Computed values

potassium tetrabromoindate in Pnna was studied in r2SCAN's bands fitted to HSE06's (with spin-orbit coupling), where its energy gap Eg of the band structure used, at the HSE06+SOC level equals 3.99 eV.